Computed values

compound, system, functional, remark, change in the ideal tensile strength from the clean boundary's [%]
"Mg in place of Cu at a Σ5 symmetric tilt grain boundary in FCC Cu (boundary plane (310), tilt axis [001])", "one Mg atom per 0.20 nm² of boundary, pulled along its normal at 0 K with the lateral lattice held, 40-site bicrystal 3.6 Å across at its narrowest with boundaries 12 Å apart", r²SCAN, not checked against measurements; too small to tell from the scatter between runs, -9.5